Ga<sub>6</sub>AsSb<sub>5</sub> (Pmm2, orthorhombic) by PBE0 -> theoretical widest band gap in the vicinity of the Fermi level 1.340 eV, theoretical HOMO-LUMO energy gap ΔE<sub>HL</sub> 1.340 eV